Simulation summary

formula & space group & theory & computed band gap [eV] \\
\hline
Ba2CuMgO2SeF & P4/nmm & HSE06+D3 & 2.73 \\